CoGeTe (space group Pbca), temperature: 600, doping: 21
functional: scattering in proportion to the density of states in r²SCAN with spin-orbit coupling
Seebeck coefficient with 10²¹ electrons per cm³ at 600 K, with scattering in proportion to the density of states: -33 μV/K
Seebeck coefficient with 10²¹ holes per cm³ at 600 K, with scattering in proportion to the density of states: 22 μV/K

orthorhombic Al$_{2}$GaMoNb$_{4}$ (space group Fmmm)
functional: anisotropic Eliashberg theory in r²SCAN
superconducting temperature by anisotropic Eliashberg theory in r2SCAN, with any correction for spin-orbit coupling: 4.5 K

trigonal Th$_{2}$CH$_{2}$ (space group P$\bar{3}$m1)
functional: r²SCAN+D4
lowest plasma frequency of any direction: 3.44 eV
highest plasma frequency of any direction: 3.81 eV
plasma frequency along a: 3.44 eV
plasma frequency along b: 3.44 eV
plasma frequency along c: 3.81 eV
root-mean-square Fermi velocity: 5.88 10⁵ m/s

orthorhombic MnLaGeO$_{5}$ (space group Pbam)
functional: r²SCAN+U
formation energy: -2.6 eV per atom

orthorhombic Al$_{9}$Ti (space group Cmmm)
functional: r2SCAN
shear modulus: 61 GPa
Young's modulus: 152 GPa

triclinic VZr$_{11}$O$_{24}$ (space group P1)
functional: r²SCAN+U
volume: 12 Å³ per atom

2H-SnS$_{2}$ (space group P$\bar{3}$m1)
functional: HSE06
calculated least direct gap: 2.74 eV
calculated band gap with spin-orbit coupling: 2.32 eV
experiment: smallest direct gap 2.88 eV (CdI2 type (C6), direct transition, optical absorption), band gap 2.2 eV (2H, indirect)

hexagonal WO$_{2}$ (space group P6$_{3}$/mmc)
functional: HSE06
calculated band gap: 1.6 eV

orthorhombic MnNiTl$_{2}$O$_{6}$ (space group Ibca)
functional: r²SCAN+U
shear modulus: 53 GPa
Young's modulus: 142 GPa

orthorhombic OsCoRe$_{3}$ (space group Amm2)
functional: r2SCAN
magnetic moment: 0.0 μB per atom

pyrochlore Rh$_{2}$Pb$_{2}$O$_{7}$
functional: SCAN
calculated band gap: 0.6 eV

orthorhombic Ga$_{2}$Ba$_{2}$GeP$_{2}$N$_{8}$ (space group Pmn2$_{1}$)
functional: r²SCAN+rVV10
formation energy: -0.9 eV per atom

perovskite SnBaO$_{3}$, temperature: 300, grain: 20, mass of: O, mass: 4.0
functional: Boltzmann equation in the hybrid HSE06, with O's mass set to 4
mean lattice thermal conductivity at 300 K by the Boltzmann equation in HSE06, with one element's mass changed: 13.17 W/(m K)
lattice thermal conductivity in its best direction at 300 K by the Boltzmann equation in HSE06, with one element's mass changed: 13.17 W/(m K)
lattice thermal conductivity in its worst direction at 300 K by the Boltzmann equation in HSE06, with one element's mass changed: 13.17 W/(m K)
ratio of the best direction's lattice thermal conductivity to the worst's at 300 K by the Boltzmann equation in HSE06, with one element's mass changed: 1.00
mean lattice thermal conductivity with one isotope of each element at 300 K by the Boltzmann equation in HSE06, with one element's mass changed: 13.66 W/(m K)
mean width of the phonons, as a share of their frequency, at 300 K by the Boltzmann equation in HSE06, with one element's mass changed: 2.21 %

La6MoO12 (space group R-3)
functional: AMSET without the carriers' screening of phonons (r²SCAN's bands fitted to HSE06's, with spin-orbit coupling)
share of polar phonons in the pure crystal's scattering of electrons at 900 K: 57 %
ratio of the best axis's peak power factor with electrons at 900 K by AMSET to the worst axis's at that doping: 1.3
peak power factor with electrons at 900 K by AMSET along the best axis: 0.3 μW/(cm K²)
conductivity with 10¹⁹ electrons per cm³ at 900 K by AMSET: 0.00 S/cm
mobility with 10¹⁹ electrons per cm³ at 900 K by AMSET: 0.0 cm²/(V s)

tetragonal InNb$_{2}$Ti$_{2}$Zr (space group P4mm)
functional: r2SCAN
magnetic moment: 0.0 μB per atom

Sr2AlIrO6 (space group Fm-3m), (111) surface
functional: r2SCAN
surface energy: 1.7 J/m²